Computed values

HSE run on SbSO (space group I4/mmm) finished: volume per atom = 17.3 A^3/atom
SCAN+rVV10 run on Nb2Zr3MoN6 (space group P-6m2) finished: volume per atom = 11.1 A^3/atom